Computed values

GGA-PBEsol run on FeCo2Al4 [I4/mmm] finished: volume = 12.7 Å^3/atom
PBEsol+DMFT run on Sr3Ta2TiO9 [P-3m1] finished: maximum dynamically screened moment of a d shell in the paramagnetic state = 0.261 Bohr magnetons, maximum equal-time d-shell moment = 1.346 Bohr magnetons, quasiparticle mass enhancement factor m*/m_b = 1.230
SCC-DFTB+LJ (tight binding) run on C52H32N6 [P-1] finished: calculated bandgap = 1.84 eV
GGA-PBEsol run on CoPd5 [Cmmm], P = 7.5 GPa finished: volume = 13.5 Å^3/atom
HSE run on Pd5Ni [C2/m] (remark: doubtful: the cell isn't fully relaxed) finished: volume = 14.6 Å^3/atom
HSE06+D3 run on W3S2Se2Te2 [P3m1], P = 1.5 GPa finished: volume = 20.6 Å^3/atom
r²SCAN run on Sc2InS [R3m] finished: a-axis lattice constant = 3.555 Å, c = 23.10 Å, ρ_calc = 4.665 g/cm^3, average nearest-neighbor distance = 2.682 Å
GGA-PBEsol run on VCu2 [Immm] finished: volume = 11.8 Å^3/atom
PET-MAD-S 1.6 (machine-learned potential) run on Y4CoNi3Sn2 [Cm], -1% equibiaxial strain in (010) finished: volume = 20.1 Å^3/atom
GGA-PBEsol run on Hf4Ru3Co [Pmmm], +1% biaxial strain in (001), no Poisson relaxation finished: magnetization M = 0.08 Bohr magnetons per atom
HSE12s run on Y4Au3Sb [I4/mmm], constrained to the Ca4Au3Sb lattice finished: calculated bandgap = 0.00 eV
WC run on HfTa5Si4 [P4/m] (remark: doubtful: it includes the strain energy of another functional's geometry) finished: heat of formation = -0.63 eV per atom
PET-MAD-S 1.6 (machine-learned potential) run on Ga6AsBi5 [C222] finished: B_0 = 45 GPa
GGA-PBEsol run on CaBiO3 [R-3] finished: electron effective mass m* = 0.50 m_0
PET-OMat-S (machine-learned potential) run on ordered In0.2Al0.4Ga0.4Sb [Cc] finished: B_0 = 43 GPa
r²SCAN-L run on dysprosium oxyfluoride [R-3m] finished: maximum spin magnetic moment on a single atom = 4.772 Bohr magnetons